Calculated properties

RPBE run on Al3Ga2P4As [#8], neutral v_Ga center (next to 3 As and 1 P), 30-atom supercell, elemental reference states (remark: doubtful: it includes the strain energy of another functional's geometry) finished: defect formation enthalpy ΔH_f = 2.8 eV
rev-vdW-DF2 run on altaite (lead monotelluride), neutral v_Te center, tellurium-rich, 32 atoms/cell (remark: doubtful: it includes the strain energy of another functional's geometry) finished: defect formation enthalpy ΔH_f = 2.1 eV
DFT-PBE run on Sc4S3Se3, neutral v_S center (3-fold site) in a sheet, 20-atom supercell, elemental reference states finished: defect formation enthalpy ΔH_f = 3.7 eV
SCAN run on ferroelectric orthorhombic hafnium(IV) oxide, neutral O_i center, hafnium-rich, 24 atoms/cell (remark: doubtful: it includes the strain energy of another functional's geometry) finished: defect formation enthalpy ΔH_f = 7.6 eV